Crystal  System  Theory  Remark  Result
surface reaction CH3NC(CH3)(O)NCH3(ads) → Me-amd(ads) + O(ads) on Ru(0001)  Me-amd: N,N'-dimethylacetamidinate  harmonic transition-state theory on RPBE//rev-vdW-DF2  -  log10 of the forward rate constant in s⁻¹ (200 °C) 9.5; log10 of the forward rate constant in s⁻¹ (300 °C) 10.2; log10 of the forward rate constant in s⁻¹ (400 °C) 10.7; log10 of the backward rate constant in s⁻¹ (300 °C, per site at unit coverages) -3.3
the reaction Mo(C6H6)(CO)3* → Mo(C6H6)(CO)2* + CO* on Mo(110)  -  harmonic transition-state theory on RPBE//rev-vdW-DF2  it probably has a faster way to split  log10 of the forward rate constant in s⁻¹ (200 °C) 7.7; log10 of the forward rate constant in s⁻¹ (300 °C) 8.7; log10 of the forward rate constant in s⁻¹ (400 °C) 9.3; log10 of the backward rate constant in s⁻¹ (300 °C, per site at unit coverages) 3.8; log10 of the reaction probability per collision from the gas (300 °C) 0.0